Calculated properties

According to r²SCAN molecular dynamics, one impact of a neutral 15 eV Ar atom on rearranged form of amorphous Al2O3 with F (incident along the normal, on a line that passes 1.32 Å from F 0.7 Å above the top and 1.45 Å from Al 0.5 Å below the top, slab at 0 K) (remark: one trajectory, not a mean; a learned potential made the glass) has an energy of the most energetic F recoil in the target of 3.96 eV.